DFT results

- AuCu (No. 141), (100) surface, 11.3 Å film: r2SCAN+D3(BJ)-ATM surface formation energy 1.5 J/m²
- LaZn4 (Cmcm), (110) surface, 5.3 Å film: HISS (remark: doubtful: it includes the strain energy of another functional's geometry) surface formation energy 1.0 J/m²
- BaY3Ru (P63/mmc), (10-10) surface, 20.2 Å film: GGA-PBEsol surface formation energy 0.6 J/m²
- Ti2Ni2Al (No. 127), (100) surface, 6.7 Å film: GGA-PBEsol surface formation energy 2.5 J/m²
- RhPdBi4 (No. 123), (101) surface, 3.9 Å film: r2SCAN+SOC (remark: doubtful: it includes the strain energy of another functional's geometry) surface formation energy 0.4 J/m²
- NbNi2 (No. 139), (001) surface, 11.7 Å film: MS1 surface formation energy 2.6 J/m²
- HfCoSi (No. 139), (100) surface, 7.4 Å film: r2SCAN meta-GGA surface formation energy 2.6 J/m²
- LaFeSi2 (No. 63), (100) surface, 4.1 Å film: GGA-PBEsol surface formation energy 1.7 J/m²